DFT results

crystal, symmetry, method, cell volume per atom [Å^3/atom]
LiCd2InTe3Se, "Cm, no. 8", r2SCAN meta-GGA, 32
ordered Cd0.25Zn0.75Se, "Pmm2, no. 25", Stillinger-Weber (force field), 24